First-principles data

Calculations on a free-standing HfO2 slab (parent phase: polar orthorhombic Pca21, orientation: (001), cation layers: 6) (polar axis c, with 1 × (3 O replaced by 2 N) on each face per 26 Å² cell, faces named by its polarization as cut) with r²SCAN on r²SCAN+rVV10 geometries (remark: not checked against measurements; the film left that phase as it relaxed, and what it became depends on the search; rough, as the bare film leaves this phase) yield an energy change from the bare film (per 3 O replaced by 2 N, taking up NH3 and giving off H2O, negative if favorable) of 5.772 eV.
With ωB97M-V without VV10//ωB97X-D3(BJ), we obtain for gaseous Ga(C5Me5) (name: (pentamethylcyclopentadienyl)gallium) a dipole moment of 0.84 D.
Calculations on the reaction CH2NC(CH3)NC* → CH3CNCH2* + CN* on Ni-terminated δ-Ni2Si(100) (axes b < a < c) with r²SCAN+rVV10//rev-vdW-DF2 (remark: the same calculation in rev-vdW-DF2 missed its lab check) yield an activation barrier from the adsorbed reactant of 0.68 eV.
With RPBE ΔSCF on r²SCAN+rVV10 geometries, we obtain for an O atom (bonded to C, and to Cu of the surface) of intact adsorbed CF3COOH on bare Cu(111) (coverage 1.14 per nm²) (remark: its lab check passed, but had no case like this) a core-level O 1s binding energy (from the Fermi level, calibrated to one measured line) of 532.16 eV.
Calculations on a surface Si atom (bonded to 4 O; 2.3 Å below the surface's top heavy atom; one of 4 alike) of α-cristobalite SiO2(101) with 4.9 single silanols per nm² with r²SCAN ΔSCF on r²SCAN+rVV10 geometries (remark: its lab check passed, but had no case like this) yield a core-level Si 2p3/2 binding energy (from the vacuum level, calibrated to one measured line) of 108.73 eV, a core-level Si 2p3/2 binding-energy shift (relative to the substrate's own line) of 0.09 eV, an initial-state part of the Si 2p3/2 shift (relative to the substrate's own line) of 0.04 eV and a final-state (screening) part of the Si 2p3/2 shift (relative to the substrate's own line) of 0.05 eV.
With one-shot HSE06 on r²SCAN+rVV10 orbitals and geometries, we obtain for a substrate-free Hf0.5Zr0.5O2 film 10 cation layers thick, cut parallel to the (101) plane of the tetragonal P42/nmc crystal (Miller indices referred to a 3.6 × 3.6 × 5.2 Å cell, alternating Hf and Zr planes, clean surface) (remark: not checked against measurements) a surface energy (mean of both faces) of 1.17 J/m2, an energy relative to the bulk monoclinic (P21/c) phase of 291.0 meV per cation and an energy of the crystal that it was cut from relative to the bulk monoclinic (P21/c) phase of 125.9 meV per cation.
Calculations on the chromium interstitial (Cr_i) in rhombohedral BaTiO3 with HSE06 (remark: a lower state may be missing; less sure for a partly filled d or f shell; a charge may not be stable; an unsure finite-size correction; the carriers may be the host's own; the host's gap is unsure; this method missed its lab check) yield a transition level above valence band (+6/+5) of 0.21 eV and a transition level below conduction band (+6/+5) of 4.08 eV.
Calculations on the reaction C4H7O* + H2O → butanal + OH* at a full inhibitor layer of butanal (bound by butanal → C4H7O* + ½ H2; 5.9 per nm²) on clean (110) facet of Mo (1.54 nm² supercell, gas pressure 10 Pa) with transition-state theory on rev-vdW-DF2//r²SCAN+rVV10 (remark: r2SCAN+rVV10 missed its lab check on layers' densities and losses; a higher saddle may lie on the way; the loss may only thin the layer; the reference surface relaxed to a lower form) yield a log10 of the net rate per site in s⁻¹, ignoring competing reactions (150 °C) of -5.0, a log10 of the net rate per site in s⁻¹, ignoring competing reactions (250 °C) of -3.9, a log10 of the net rate per site in s⁻¹, ignoring competing reactions (350 °C) of -3.2 and a log10 of the net rate per site in s⁻¹, ignoring competing reactions (450 °C) of -2.7.
With r²SCAN + T-matrix and Boltzmann transport, we obtain for the iron interstitial (Fe_i) in alpha-Ga2O3 [R-3c] (charge state +2, 4 unpaired electrons, free-carrier scattering neglected, defect concentration 1 × 10²⁰ cm⁻³, directionally averaged) (remark: this method missed its lab check on dopants that give free carriers; the defect's scattering is probably a little low; leaves out scattering by the defect's spin or reorientation) a lattice thermal conductivity at 300 K (with only the defect's force-constant change, as if it had no mass) of 12.5 W/(m K).
Calculations on a surface Ir atom (bonded to 9 Ir, and to C of the adsorbate; 0.1 Å above the adsorbate-free surface's top heavy atom; one of 2 alike) beside intact adsorbed C2H2 on uncovered (111) face of iridium (at a coverage of 0.98/nm²) with r²SCAN on r²SCAN+rVV10 geometries yield a Bader charge of Ir (ground state) of 0.07 e and a Bader charge of Ir (with the core hole, counting its charge) of -0.10 e.
With r²SCAN + spin-orbit coupling + Boltzmann transport with a constant mean free path, we obtain for Y2Ni3Si5 [Ibam] (r2SCAN-relaxed structure, c < a < b) (remark: not checked against measurements) a transverse orbital magnetoresistance Δρ/ρ (averaged over three axes, with field times mean free path at 100 T nm) of 4.3 %, a transverse orbital magnetoresistance Δρ/ρ (averaged over three axes, with field times mean free path at 1000 T nm) of 95 %, a longitudinal orbital magnetoresistance Δρ/ρ (averaged over three axes, with field times mean free path at 100 T nm) of 1.9 % and a longitudinal orbital magnetoresistance Δρ/ρ (averaged over three axes, with field times mean free path at 1000 T nm) of 33 %.
With DD-PBE0 on HSE06 geometries, we obtain for carbon at the nitrogen position paired with the nitrogen vacancy (C_N–V_N) in β-Si3N4 (-1 charge state, S = 1/2, on a 3-fold coordinated N site (mean N–Si distance 1.73 Å) and a 3-fold one (mean N–Si distance 1.74 Å), near-Cs symmetry) a net spin on all the C atoms of 0.01 electrons, a net spin on all the N atoms of 0.29 electrons and a net spin on all the Si atoms of 0.70 electrons.
With r²SCAN+rVV10, we obtain for the reaction Al-N + HF → Al-F + H-N of one molecule with one Al-N bond in AlN (amorphous) (for a single typical 1.86 Å bond, target Al 4-fold coordinated by N, leaving N 4-fold by Al at 84°, 112° and 136° to the bond) (remark: this method missed its lab check on reaction energies; a learned potential made the glass; other bonds change too; the search is unsure in glasses with a metal; the molecule falls apart with no barrier; the attacked bond doesn't fully break) a reaction energy (from the free gas and the empty glass, negative if favourable) of -0.05 eV.
With LDA, we obtain for wurtzite GaN co-doped with Zn (8.33% of cation sites) and Si (8.33% of cation sites) ((0001) layer biaxially strained by +2%, one Ga40Zn4Si4N48 quasirandom cell, no configurational averaging) (remark: not checked against measurements) a lattice constant a of 3.201 Å and a lattice constant c of 5.071 Å.
Calculations on wurtzite Al0.75Sc0.25N co-doped with Mg (2.08% of cation sites) and Si (2.08% of cation sites) (zero external stress, random alloy modelled by one Al34Sc12SiMgN48 SQS) with r2SCAN (remark: not checked against measurements) yield a lattice constant a of 3.222 Å and a lattice constant c of 5.020 Å.
With PBE0-D3(BJ)//ωB97X-D3(BJ), we obtain for the gas-phase dissociation nPr → C2H5 + CH2 (parent molecule: propyl radical) (remark: not checked against measurements) a bond dissociation energy at 0 K of 4.14 eV.
With LAK on r²SCAN geometries, we obtain for an In atom (bonded to 6 O; 3.30 Å from the defect) at interstitial H (charge +1; as a hydroxyl; nearest metals Zn at 2.5 Å, In at 2.6 Å, Ga at 2.7 Å, In at 2.8 Å and Zn at 2.9 Å) in amorphous indium gallium zinc oxide with an atomic ratio of In:Ga:Zn = 1:1:4 (remark: such values missed their lab check, which had only other elements; a learned potential made the glass; the sign means little, as η is near 1) a quadrupole coupling C_Q of ¹¹⁵In of 108 MHz.
With transition-state theory on optB88-vdW//r²SCAN+rVV10 (no better than guessing on published processes), we obtain for the initial uptake of (1-ethyl-1,4-cyclohexadiene)(ethylbenzene)ruthenium after the inhibitor 3-hexyne (100 Pa; a layer with a one-molecule gap in each cell wherever it stays) on clean (100) face of TiN versus amorphous Si3N4 carrying 4.3 NH2 and 4.3 NH groups per square nanometer (precursor pressure of 10 Pa) (remark: r2SCAN+rVV10 missed its lab check on sticking probabilities; first steps on ideal surfaces, not a film's selectivity; one patch of a glass that a learned potential made; the limits are for a further step that takes 1 s or no time; the slab has a lower form; this approach missed its lab check on selectivity; uptake on Si3N4 is rough; uptake on TiN(100) is rough) a lower limit of log10 of the uptake rate on TiN(100) over that on Si3N4 (150 °C) of -5.9, a lower limit of log10 of the uptake rate on TiN(100) over that on Si3N4 (250 °C) of -4.5, a lower limit of log10 of the uptake rate on TiN(100) over that on Si3N4 (350 °C) of -3.6, a upper limit of log10 of the uptake rate on TiN(100) over that on Si3N4 (150 °C) of 0.7, a upper limit of log10 of the uptake rate on TiN(100) over that on Si3N4 (250 °C) of -0.7 and a upper limit of log10 of the uptake rate on TiN(100) over that on Si3N4 (350 °C) of -1.4.
With LAK on r²SCAN geometries, we obtain for a Ga atom (bonded to 5 O; 3.74 Å from the defect) at an O vacancy holding one H (charge +1; as H on metal; the missing O was bonded to 1 In, 2 Ga and 1 Zn; nearest metals Ga at 1.8 Å, In at 2.0 Å, Ga at 2.5 Å, Zn at 2.6 Å and Ga at 3.7 Å) in amorphous indium gallium zinc oxide with an atomic ratio of In:Ga:Zn = 1:2:1 (remark: such values missed their lab check; a learned potential made the glass) a quadrupole coupling C_Q of ⁷¹Ga of -13.7 MHz.
Calculations on the aqueous cleavage of the Si-O bond of SiF2-O in the ring SiF2O(SiH2O)3 (a cluster model of SiO2) by water (associative pathway in pure water, 3 extra explicit H2O) with r²SCAN-D4/SMD//B3LYP-D4 (remark: this method missed its lab check) yield a Gibbs energy of the product complex relative to the separated reactants (25 °C) of 17.1 kJ/mol.
With r²SCAN+rVV10, we obtain for tetragonal-phase (P4mm) BaTiO3(001) with VO2-terminated SrVO3(001) top and bottom contacts shorted together (17 cation planes thick, ending in BaO, cubic perovskite SrVO3 strained to fit the film, abrupt single-domain model, planes counted from the interface that the polarization points away from) (remark: not checked against measurements) a density of states at the Fermi level in cation plane 13 of 0.00025 per eV per cation, a density of states at the Fermi level in cation plane 14 of 0.042 per eV per cation, a density of states at the Fermi level in cation plane 15 of 0.0015 per eV per cation, a density of states at the Fermi level in cation plane 16 of 0.22 per eV per cation and a density of states at the Fermi level in cation plane 17 of 0.010 per eV per cation.
Calculations on splitting of CH3N(CH3)CCH* into N(CH3)2* + CHC* on the mixed aluminum/nickel-terminated NiAl(110) surface with RPBE//rev-vdW-DF2 yield an activation barrier from the adsorbed reactant of 0.89 eV and an energy of the transition state relative to the gas-phase reactant of -0.47 eV.
With ωB97X-D3(BJ), we obtain for gaseous RhHCl⁻ (triplet, anion of: chlorohydridorhodium) a zero-point energy of 0.154 eV.
With scalar-relativistic Hartree-Fock, we obtain for an isolated system of one neutral vanadium atom and one neutral tantalum atom (most stable electronic state found, E = 0 for the dissociated atoms) (remark: not checked against measurements) an interaction energy (0.3 Å apart) of 9355.7 eV, an interaction energy (0.35 Å apart) of 6229.9 eV, an interaction energy (0.4 Å apart) of 4239.0 eV, an interaction energy (0.45 Å apart) of 2948.1 eV, an interaction energy (0.5 Å apart) of 2104.3 eV and an interaction energy (0.6 Å apart) of 1143.3 eV.
With r²SCAN on HSE06 geometries, we obtain for the zirconium vacancy (V_Zr) in monoclinic ZrO2 [P21/c] (charge -3, spin 1/2, about C1 symmetry, nucleus: O with 2 Zr at 1.92 to 1.96 Å, 2.86 Å from the atom with the most spin) (remark: this charge is never the stable one; in a test radical the isotropic part was over 25% off the all-electron value) an isotropic ¹⁷O hyperfine coupling a of -4.69 MHz and an axial ¹⁷O hyperfine coupling b (A∥ = a + 2b) of -3.17 MHz.
With PBE0-D3(BJ)/SMD//B3LYP-D4 with no outer waters, we obtain for NH3 binding to [Au(NH3)(H2O)3]³⁺ in water (giving [Au(NH3)2(H2O)2]³⁺ + H2O) (remark: the same calculation in ωB97M-V/SMD missed its lab check; the method's mean absolute error on like measurements is 8.8 log units) a log10 of the binding constant at 25 °C of 21.3.
With rev-vdW-DF2, we obtain for the reaction RuCl2(CO)* → RuCl2* + CO* on Al-terminated RuAl(100) (remark: this method missed its lab check; the saddle has no imaginary mode on a rigid slab) an activation barrier from the adsorbed reactant of 2.07 eV.
Calculations on the reaction [VF5(OH)]⁻(aq) ⇌ [VOF5]²⁻(aq) + H⁺(aq) with ωB97M-V/SMD//B3LYP-D4 with no outer waters and a literature proton hydration energy (remark: this method missed its lab check; the method's mean absolute error on like measurements is 4.1 log units) yield a pKa at 25 °C of -11.3 and a standard Gibbs energy of reaction at 25 °C of -64.4 kJ/mol.
With r²SCAN molecular dynamics, we obtain for one impact of a neutral 25 eV Ar atom on dimerized Si(100) (2×1) with a single Br chemisorbed on every dimer atom (incident along the normal, on a line that passes 0.93 Å from Br 2.1 Å above the top and 0.70 Å from Si at the top, slab at 0 K, depths below the host's highest atom, negative above it) (remark: one trajectory, not a mean) a distance from the projectile to its nearest atom (at 38.5 fs) of 2.45 Å, a distance from the projectile to its nearest atom (at 47.4 fs) of 2.68 Å, a distance from the projectile to its nearest atom (at 69.7 fs) of 1.95 Å, a distance from the projectile to its nearest atom (at 97.2 fs) of 3.19 Å, a distance from the projectile to its nearest atom (at 117.9 fs) of 3.49 Å and a distance from the projectile to its nearest atom (at 159.9 fs) of 4.24 Å.
With scalar-relativistic ωB97M-V, we obtain for an isolated system of one neutral beryllium atom and one neutral germanium atom (spin treatment: unrestricted, state: lowest found) (remark: unlike r2SCAN's) a net number of unpaired spins (1.1 Å apart) of 0.00 and a net number of unpaired spins (1.2 Å apart) of 0.00.
Calculations on a Zn atom (neighbours O at 1.88 and 1.98 Å; H at 1.69 Å; nearest metal In at 2.66 Å; 1.69 Å from the defect) at an O vacancy holding one H (charge -1; as H on metal; the missing O was bonded to 2 In and 1 Zn; nearest metals Zn at 1.8 Å, In at 2.3 Å, In at 2.3 Å, Ga at 3.2 Å and Ga at 3.7 Å) in low-density a-InGaZnO4 (ρ = 4.75 g/cm³) with LAK ΔSCF on r²SCAN geometries (remark: not checked against measurements; a learned potential made the glass; metals trap two of the electrons, and in HSE06 such forms are almost never as stable as charge +1; without the cell's charged background, about 0.2 eV higher per unit of positive charge) yield a core-level Zn 2p binding-energy shift (relative to its element's mean in the defect-free film) of 0.27 eV.
Calculations on SrNi2As2 [I4/mmm] (r2SCAN-relaxed structure) with r²SCAN + spin-orbit coupling + Boltzmann transport with a constant mean free path (remark: the same calculation in r2SCAN missed its lab check; so anisotropic that a polycrystal's value can lie far from the mean) yield an ordinary weak-field Hall coefficient at 295 K (negative if electron-like) (field along a) of 0.223 ×10⁻¹⁰ m³/C, an ordinary weak-field Hall coefficient at 295 K (negative if electron-like) (field along c) of -0.221 ×10⁻¹⁰ m³/C and an ordinary weak-field Hall coefficient at 295 K (negative if electron-like) (averaged over directions) of 0.075 ×10⁻¹⁰ m³/C.